Simulation summary

| compound | space group | system | theory | remark | result |
|---|---|---|---|---|---|
| N on O's site in a stack of orthorhombic Hf0.5Zr0.5O2 between TiN(111) electrodes with 5.6 more O per nm² | - | 1.3 Å from the electrode's outer plane at interface 2, at a site bonded to 3 Ti + 1 Zr, 6.3×10¹³ per cm² | DFT-HSE06 | one site in one model; run without spin | Bader charge transfer from defect to electrode, in electrons gained by the electrode -0.35; atoms-in-molecules (AIM) net charge on the nitrogen atom -1.77 e |
| wurtzite GaN | P63mc | In on Ga's site next to a vacancy of N, net spin 0 μB at charge +1 and 1 μB at charge 0 | DFT-r2SCAN | one charge would lose its carrier to a band; from an extrapolated curve; such values missed their lab check | lattice relaxation energy in charge state 0, starting from the relaxed structure of charge state +1 0.58 eV; Huang–Rhys factor on the q = 0 potential energy surface, starting from the q = +1 structure 19 |